First-principles data

According to r2SCAN-D4//ωB97X-D3(BJ), gaseous Ge(NH2)2 (name: diamidogermanium) (remark: not checked against measurements) has a first vertical ionization energy of 8.90 eV and an adiabatic ionization potential of 8.49 eV.
According to ωB97M-V//ωB97X-D3(BJ), gaseous Rh(Me-amd)2 (name: bis(N,N'-dimethylacetamidinato)rhodium) (remark: not checked against measurements) has a first vertical ionization energy of 6.56 eV, a vertical electron affinity of 0.29 eV, an EA (adiabatic) of 0.58 eV and an anion vertical detachment energy of 0.72 eV.
At the r2SCAN-D4//ωB97X-D3(BJ) level, gaseous Mo(C4H6)(CO) (name: (butadiene)(carbonyl)molybdenum) (remark: not checked against measurements) shows a first vertical ionization energy of 6.82 eV and a vertical electron affinity of 0.82 eV.
At the ωB97M-V//ωB97X-D3(BJ) level, gaseous ZrCl2(NH2) (name: amidodichlorozirconium) (remark: not checked against measurements) shows a first vertical ionization energy of 7.29 eV, an adiabatic ionization potential of 7.15 eV, a vertical electron affinity of 0.76 eV, an EA (adiabatic) of 0.92 eV and an anion vertical detachment energy of 1.12 eV.
At the PBE0-D3(BJ)//ωB97X-D3(BJ) level, gaseous Si(allyl)Me3 (name: (allyl)trimethylsilane) (remark: not checked against measurements) shows a first vertical ionization energy of 8.70 eV and an adiabatic ionization potential of 8.03 eV.
According to PBE0-D3(BJ)//ωB97X-D3(BJ), gaseous SiCl2BrI (name: bromodichloroiodosilane) has a first vertical ionization energy of 9.86 eV and an adiabatic ionization potential of 9.65 eV.
At the PBE0-D3(BJ)//ωB97X-D3(BJ) level, gaseous c-C4F6 (name: hexafluorocyclobutene) shows a first vertical ionization energy of 11.45 eV and an adiabatic ionization potential of 10.87 eV.
According to PBE0-D3(BJ)//ωB97X-D3(BJ), gaseous TaFCl3 (name: trichlorofluorotantalum) (remark: not checked against measurements) has a first vertical ionization energy of 7.91 eV, an adiabatic ionization potential of 7.22 eV, a vertical electron affinity of 1.24 eV, an EA (adiabatic) of 1.75 eV and an anion vertical detachment energy of 2.70 eV.